With DFT-r2SCAN, we obtain for AlTiTaN4 (P2/m) a theoretical density of 6.89 g cm⁻³, a decomposition energy (negative if stable) of 393 meV per atom and a cohesive energy (E_coh) of 6.18 eV atom⁻¹.
With DFT-r2SCAN, we obtain for ZnGa2TiO6 (R3) a theoretical density of 5.82 g cm⁻³, a decomposition energy (negative if stable) of 72 meV per atom and a cohesive energy (E_coh) of 5.22 eV atom⁻¹.
Calculations on LaY2P3 (P-3m1) with r²SCAN+rVV10 yield a theoretical density of 4.66 g cm⁻³, a decomposition energy (negative if stable) of 22 meV per atom, a cohesive energy (E_coh) of 5.77 eV atom⁻¹ and a total density of states (TDOS) at E_F of 0.07 per eV per atom.
Calculations on Sr3Co2Rh2 (Immm) with DFT-r2SCAN yield a theoretical density of 5.69 g cm⁻³, a cohesive energy (E_coh) of 3.71 eV atom⁻¹ and a total density of states (TDOS) at E_F of 0.432 per eV per atom.
Calculations on Au4S (P-1) with r²SCAN+rVV10 yield a theoretical density of 13.33 g cm⁻³, a decomposition energy (negative if stable) of 35 meV per atom, a cohesive energy (E_coh) of 3.67 eV atom⁻¹ and a total density of states (TDOS) at E_F of 0.12 per eV per atom.
With r²SCAN+rVV10, we obtain for arsenic pentafluoride (R32) a theoretical density of 3.17 g cm⁻³, a decomposition energy (negative if stable) of 15 meV per atom and a cohesive energy (E_coh) of 3.48 eV atom⁻¹.
Calculations on Li12Zn7CrSi4O24 (Pm) with DFT-r2SCAN yield a theoretical density of 3.61 g cm⁻³, a decomposition energy (negative if stable) of 22 meV per atom and a cohesive energy (E_coh) of 4.78 eV atom⁻¹.
Calculations on Mg3Pt5F24 (R-3) with DFT-r2SCAN yield a theoretical density of 6.22 g cm⁻³ and a cohesive energy (E_coh) of 3.85 eV atom⁻¹.
Calculations on InGeSi (I4/mmm) with DFT-r2SCAN yield a theoretical density of 5.41 g cm⁻³, a decomposition energy (negative if stable) of 257 meV per atom, a cohesive energy (E_coh) of 3.39 eV atom⁻¹ and a total density of states (TDOS) at E_F of 0.31 per eV per atom.
With DFT-r2SCAN, we obtain for CuZn (Pmma) (no spin) a theoretical density of 8.60 g cm⁻³, a cohesive energy (E_coh) of 2.79 eV atom⁻¹ and a total density of states (TDOS) at E_F of 0.246 per eV per atom. In the lab, CuZn (zhanghengite, Pm-3m) shows a density of 8.32 g/cm³ (calculated from X-ray cell).
Calculations on BaCoPtO4 (Pmmn) with r²SCAN+U yield a theoretical density of 7.43 g cm⁻³ and a decomposition energy (negative if stable) of 68 meV per atom.
Calculations on HgSe2S4 (C2) with DFT-r2SCAN yield a theoretical density of 4.29 g cm⁻³ and a cohesive energy (E_coh) of 2.48 eV atom⁻¹.
Calculations on VPdCuP2 (Pmm2) with r²SCAN+rVV10 yield a theoretical density of 6.81 g cm⁻³, a decomposition energy (negative if stable) of 174 meV per atom, a cohesive energy (E_coh) of 4.52 eV atom⁻¹ and a total density of states (TDOS) at E_F of 0.48 per eV per atom.
Calculations on CoPt (P63/mmc) with DFT-r2SCAN yield a theoretical density of 15.71 g cm⁻³, a decomposition energy (negative if stable) of 101 meV per atom, a cohesive energy (E_coh) of 5.24 eV atom⁻¹ and a total density of states (TDOS) at E_F of 0.96 per eV per atom. Experimentally, CoPt (P4/mmm) has a density of 15.5 g/cm³ (permanent magnet grade).
Calculations on ZnMo2O5 (P3m1) with r²SCAN+U yield a theoretical density of 6.35 g cm⁻³ and a decomposition energy (negative if stable) of 110 meV per atom.
Calculations on BaTi2Se5 (P2_1/m) with DFT-r2SCAN yield a theoretical density of 5.09 g cm⁻³, a decomposition energy (negative if stable) of 27 meV per atom, a cohesive energy (E_coh) of 4.57 eV atom⁻¹ and a total density of states (TDOS) at E_F of 0.28 per eV per atom.
With DFT-r2SCAN, we obtain for Sc2SeS2 (C2/m) a theoretical density of 3.47 g cm⁻³, a decomposition energy (negative if stable) of 5 meV per atom and a cohesive energy (E_coh) of 5.42 eV atom⁻¹.
Calculations on Sb2SiTe5 (P-1) (no spin) with r²SCAN+rVV10 yield a theoretical density of 5.77 g cm⁻³, a cohesive energy (E_coh) of 2.97 eV atom⁻¹ and a total density of states (TDOS) at E_F of 0.061 per eV per atom.
With DFT-r2SCAN, we obtain for YRhSb (P-62m) a theoretical density of 8.26 g cm⁻³, a decomposition energy (negative if stable) of 50 meV per atom, a cohesive energy (E_coh) of 5.10 eV atom⁻¹ and a total density of states (TDOS) at E_F of 0.54 per eV per atom.
With r²SCAN+rVV10, we obtain for CoAu2Te5 (P-1) a theoretical density of 8.62 g cm⁻³, a decomposition energy (negative if stable) of 59 meV per atom, a cohesive energy (E_coh) of 3.20 eV atom⁻¹ and a total density of states (TDOS) at E_F of 0.26 per eV per atom.
With DFT-r2SCAN, we obtain for AlTa3N6 (P-4m2) a theoretical density of 9.55 g cm⁻³, a decomposition energy (negative if stable) of 315 meV per atom and a cohesive energy (E_coh) of 6.65 eV atom⁻¹.
Calculations on LiMnBi (P4/nmm) with DFT-r2SCAN yield a theoretical density of 6.70 g cm⁻³, a decomposition energy (negative if stable) of -49 meV per atom and a cohesive energy (E_coh) of 2.71 eV atom⁻¹.
With DFT-r2SCAN, we obtain for Cu3Zn2O5 (C2) a theoretical density of 5.95 g cm⁻³ and a decomposition energy (negative if stable) of 34 meV per atom.
Calculations on ScNiAg3Bi3 (P3m1) (no spin) with r²SCAN+rVV10 yield a theoretical density of 9.59 g cm⁻³, a cohesive energy (E_coh) of 3.43 eV atom⁻¹ and a total density of states (TDOS) at E_F of 0.388 per eV per atom.